1. hafnium zirconium selenide (Hf₂ZrSe₆), ultrathin sheet, +3% biaxial strain in its plane: GGA-PBEsol CBM depth below vacuum 5.02 eV
2. rhombohedral magnesium cadmium selenide (MgCdSe₂) in R3m, on the lattice of MgCdS2: HSE06@PBE calculated lowest direct bandgap 2.486 eV
3. tetragonal Ta-Nb-Co compound Ta₂NbCo₉ in P4/mmm, -1.5% uniaxial strain along [110]: SevenNet-0 (machine-learned potential) strain energy per atom 1.666 meV atom⁻¹, uniaxial tensile stress (negative in compression) -3.028 GPa
4. K2TaNbO6 in R3m, +1.5% biaxial strain in the (0001) plane: PET-OMat-S (machine-learned potential) average volume per atom 13.7 Å³ per atom
5. TaWMo2Se8 in Pmm2: GFN1-xTB (tight binding) lowest q = 0 optical phonon frequency ν_opt (minus sign if imaginary) 16.98 cm-1
6. tetragonal Ag₂ClI in P4mm: GFN1-xTB (tight binding) (remark: doubtful: it relaxed to a cell whose proportions differ from the given one's by over 8%) harmonic mean of the directional hole effective masses 0.880 m_e
7. trigonal Cd₂AsBr in P3m1: PET-OMat-S (machine-learned potential) average volume per atom 33.2 Å³ per atom
8. cubic Ni-Cu compound Ni₂Cu in Fm3̄m, at 20 GPa: GGA-PBEsol N(E) within ~0.2 eV of EF 1.553 states/eV per atom, average vF 1.385 10⁵ m/s, spin polarization near the Fermi level -82.16 %, maximum atom-resolved spin moment 0.474 μB
9. Hf3Si3N8 in R-3m: GGA-PBEsol electron effective mass m* 0.48 m_e
10. orthorhombic Cu-Al compound Cu₂Al₃ in Immm, +1.6% uniaxial strain along [100], other dimensions held: GGA-PBEsol N(E) within ~0.2 eV of EF 0.351 states/eV per atom, strain energy per atom 1.668 meV atom⁻¹, uniaxial tensile stress (negative in compression) 2.383 GPa
11. Mg3ZnSe4 in C2/m: GGA-PBEsol crystallographic density Dx 4.765 g/cm³, average distance from each atom to its closest neighbor 2.681 Å, a-axis lattice constant 12.68 Å, b-axis length 3.824 Å, length of lattice vector c 6.629 Å, conventional-cell β 99.95 °
12. monoclinic indium gallium aluminum antimonide (In₂GaAlSb₄) in Pm: PET-OMat-S (machine-learned potential) VRH shear modulus G 22.02 GPa, E_VRH 56.02 GPa, Poisson's ratio (Voigt–Reuss–Hill average) 0.272, empirical Vickers hardness estimate 3.325 GPa, polycrystalline longitudinal sound velocity 3.719 km s⁻¹, polycrystalline shear wave velocity 2.082 km s⁻¹
13. trigonal Sn₄Ge₇Si in P3m1, -1.6% biaxial strain in the (0001) plane: LDA a-axis lattice constant 4.067 Å, length of lattice vector c 20.84 Å, crystallographic density Dx 5.625 g/cm³, average distance from each atom to its closest neighbor 2.504 Å, minimum distance from Sn to its nearest neighbors 2.547 Å, maximum distance from Sn to its first-shell neighbors 2.695 Å
14. GaAlN2 in Cm: LDA heat of formation -1.46 eV per atom
15. hexagonal hafnium zirconium nitride (HfZrN₂) in P6̄m2, +1.6% biaxial strain in the (0001) plane: LDA (remark: doubtful) average vF 4.756 10⁵ m/s
16. orthorhombic rubidium gold selenide (RbAuSe) in Cmcm, +3% biaxial strain in the (001) plane: HSE06@PBE calculated lowest direct bandgap 2.863 eV